α-quartz SiO2(0001) with 9.7 OH per nm², all in geminal Si(OH)2 pairs, etch step (*O)2Si(OH)2 + HF(g) + H2O(g) → (*O)2SiF(OH) + H2O(g) + H2O(g) (HF replacing OH, with H2O as the proton's relay), simulation cell with a 1.44 nm² cross-section parallel to the surface | rev-vdW-DF2//r²SCAN+rVV10 (remark: not checked against measurements) | total co-adsorption energy of the two molecules in the initial state, negative for binding: -1.00 eV | E_rxn, isolated reactants to isolated products: -0.07 eV | ΔE_rxn (separated reactants → adsorbed products, before desorption): -1.13 eV | desorption energy of the two gaseous products together: 1.06 eV
β-Si3N4(0001) with 6.0 Cl and 6.0 NH per nm², etch step (*N)2(*NH)SiCl + HF(g) + NH3(g) → (*N)2(*NH)SiF + HCl(g) + NH3(g) (HF replacing Cl, with NH3 as the proton's relay), 1.50 nm² cell | rev-vdW-DF2//r²SCAN+rVV10 (remark: not checked against measurements) | energy change on co-adsorbing the two unreacted molecules (negative means bound): -0.93 eV | E(separated products) − E(separated reactants): -0.54 eV
(2×1)-reconstructed Si(100) surface with one NH2/H pair on every dimer and all NH2 on the same side of the row, etch step (*Si)2(*SiH)Si(NH2) + H2O(g) + H2O(g) → (*Si)(*SiH)Si(NH2)(OH) + *SiH + H2O(g) (H2O breaking the Si-Si back bond, with a second H2O as the proton's relay), computational cell spanning 1.18 nm² in the surface plane | HSE06-D3(BJ)//r²SCAN+rVV10 (remark: not checked against measurements) | energy change on co-adsorbing the two unreacted molecules (negative means bound): -1.10 eV | E(separated products) − E(separated reactants): -0.23 eV | energy of the separated products relative to the separated reactants for the best site found: -0.33 eV | ΔE (separated reactants → adsorbed products): -0.69 eV | energy required to desorb the volatile reaction product: 0.47 eV